First-principles data

[r2SCAN+U] Ca2CoSi2O7 (P-421m): mean atomic spin moment of cobalt including its induced spin density = 3 μB
[r2SCAN] Pd2PtAg (R-3m): mean atomic spin moment of palladium including its induced spin density = 0.22 μB, mean atomic spin moment of platinum including its induced spin density = 0.27 μB